Simulation summary

| Compound | Space group | System | Functional | Remark | Result |
|---|---|---|---|---|---|
| K2Sn3Te5 | C2/m | (100) surface, 13.6 Å film | PBEsol+D3(BJ) | - | ionization potential 3.64 eV |
| potassium osmium bromide K2OsBr6 | C2/m, monoclinic | - | PBEsol+SOC | - | largest spin moment on one atom 1.001 μB; largest orbital moment on one atom, in size 0.357 μB |
| V4In2CN | P-3m1, trigonal | - | r2SCAN meta-GGA | without LO-TO splitting | highest zone-center phonon frequency 673 cm⁻¹ |
| In2TeSe | P-3m1, trigonal | 2D slab, 2 layers | GW (G₀W₀@r2SCAN) | - | calculated smallest direct gap 2.075 eV |
| AuCu2NiSn2 | C2/m | (100) surface, 19.5 Å film | r2SCAN meta-GGA | - | work function 4.57 eV |
| CaY2Au2ZnIn3 | Imm2 | - | PET-MAD-S 1.6 (machine-learned potential) | - | elastic Debye temperature 211.1 K |
| LuB2C | Pbam | neutral Lu vacancy, 32-atom cell, from the pure elements | r2SCAN meta-GGA | - | formation energy 4.11 eV |
| chromium tin oxide CrSnO2 | P63/mmc, hexagonal | V_Sn⁰, 32-atom cell | r2SCAN meta-GGA | - | net spin moment of the cell 23.65 μB; largest spin moment on one atom 2.619 μB |